compound & system & method & remark & result \\
\hline
bond-breaking step HCHO* → HCO* + H* on fluorine-precovered ruthenium (0001), 11.8 F nm⁻² & surface cell area 1.02 nm² & r2SCAN+rVV10//rev-vdW-DF2 & the same calculation in rev-vdW-DF2 missed its lab check on clean surfaces' barriers; the barrier may be far too high, as the path may not begin at the reactant's lowest pose & barrier height from the adsorbed reactant to the transition state 1.18 eV; reverse barrier height, E$_{b}$,rev, from products at infinite separation on the surface 0.35 eV; transition-state energy relative to that on the clean surface, both referenced to the gas phase 1.41 eV \\
bond-breaking step N$_{2}$H$_{4}$* → NH$_{2}$NH* + hydrogen adatom on molybdenum (321) with a preadsorbed C$_{6}$H$_{6}$ density of 1.2 nm⁻² & surface cell area 1.67 nm² & r2SCAN+rVV10//rev-vdW-DF2 & the same calculation in rev-vdW-DF2 missed its lab check on clean surfaces' barriers & barrier height from the adsorbed reactant to the transition state 0.57 eV; reverse barrier height, E$_{b}$,rev, from products at infinite separation on the surface 1.88 eV \\
the reaction Al(CH3)Cl2* → Al(CH3)Cl* + Cl* on Al-terminated NiAl(100) & - & optB88-vdW//rev-vdW-DF2 & the same calculation in rev-vdW-DF2 missed its lab check & barrier height from the adsorbed reactant to the transition state 0.24 eV; transition-state level on the energy profile, with the gas-phase reactant as zero -2.40 eV \\
dissociation of adsorbed SiH$_{3}$CH$_{3}$ into adsorbed SiH$_{2}$CH$_{3}$ and adsorbed H on Si-terminated MnP-type RhSi(011) (axes b < a < c) precovered with 12.6 Si atoms/nm² & surface cell area 1.58 nm² & RPBE//rev-vdW-DF2 & the search may have missed a lower arrangement of the layer; the reactant is unbound in this method, so this means little & barrier height from the adsorbed reactant to the transition state 0.72 eV \\
bond-breaking step Rh(CH$_{2}$CHCH$_{2}$)(CO)$_{2}$* → Rh(CH$_{2}$CHCH)(CO)$_{2}$* + hydrogen adatom on rhodium (211) with a preadsorbed CO density of 7.5 nm⁻² & surface cell area 1.07 nm² & rev-vdW-DF2 & this method missed its lab check on clean surfaces' barriers; the layer rearranges into a higher form than its reference, and a lower one may exist; the barrier may be too high, as the path starts above the reactants' lowest state & barrier height from the adsorbed reactant to the transition state 0.84 eV \\
MoO$_{2}$Br$_{2}$(ads) → MoOBr$_{2}$(ads) + O(ads) on MoSi$_{2}$(112) (tetragonal, Si termination, Mo precoverage 19.4 nm⁻²) & surface cell area 1.24 nm² & RPBE//rev-vdW-DF2 & the surface itself rearranges; an adsorbed state may be short-lived; it may split as it lands; the barrier may be far too high, as the path may not begin at the reactant's lowest pose & barrier height from the adsorbed reactant to the transition state 0.93 eV \\
the reaction AlH(CH3)Cl* → AlHCl* + CH3* on Al/Ru-terminated RuAl(110) & - & rev-vdW-DF2 & this method missed its lab check; only an estimate, as no saddle converged & barrier height from the adsorbed reactant to the transition state 0.24 eV; transition-state level on the energy profile, with the gas-phase reactant as zero -2.67 eV \\
breakdown of SiH$_{3}$SiH already adsorbed on Co/Si-terminated CoSi$_{2}$(110) into SiH$_{3}$* and SiH* & - & optB88-vdW//rev-vdW-DF2 & the same calculation in rev-vdW-DF2 missed its lab check; the barrier may be far too high, as the path may not begin at the reactant's lowest pose & barrier height from the adsorbed reactant to the transition state 0.93 eV \\
bond-breaking step Ir(CH$_{2}$CHCH$_{2}$)$_{3}$* → Ir(CH$_{2}$CHCH$_{2}$)$_{2}$(CH$_{2}$CCH$_{2}$)* + hydrogen adatom on iridium (211) with a preadsorbed CO density of 7.7 nm⁻² & surface cell area 1.82 nm² & optB88-vdW//rev-vdW-DF2 & the same calculation in rev-vdW-DF2 missed its lab check on clean surfaces' barriers & barrier height from the adsorbed reactant to the transition state 1.03 eV; transition-state energy relative to that on the clean surface, both referenced to the gas phase 2.41 eV \\
reaction Al(CH$_{3}$CH(CH$_{2}$)CH$_{3}$)2I* → Al(CH$_{3}$CH(CH$_{2}$)CH$_{3}$)2* + I* on Al/Cu-terminated η2-CuAl(001) (axes b < c < a) & - & r2SCAN+rVV10//rev-vdW-DF2 & the same calculation in rev-vdW-DF2 missed its lab check & barrier height from the adsorbed reactant to the transition state 0.36 eV; transition-state level on the energy profile, with the gas-phase reactant as zero -1.79 eV \\
the reaction Al(CH2CHCH2)Cl* → Al(CH2CHCH2)* + Cl* on Al-terminated Ni2Al3(10-11) & - & r2SCAN+rVV10//rev-vdW-DF2 & the same calculation in rev-vdW-DF2 missed its lab check & barrier height from the adsorbed reactant to the transition state 0.21 eV \\
reaction CO2* → CO* + O* on Ru/Si-terminated CsCl-type RuSi(110) precovered with 6.2 CO per nm² & surface cell area 0.97 nm² & rev-vdW-DF2 & this method missed its lab check on clean surfaces' barriers & barrier height from the adsorbed reactant to the transition state 0.26 eV; reverse barrier height, E$_{b}$,rev, from products at infinite separation on the surface 1.05 eV; transition-state energy relative to that on the clean surface, both referenced to the gas phase -0.07 eV \\